Computed values

[r²SCAN+D3(BJ)] LiHgP (lithium mercury phosphide) [F-43m] (remark: doubtful): lowest optical phonon at the zone centre (negative if imaginary) = 158.3 cm⁻¹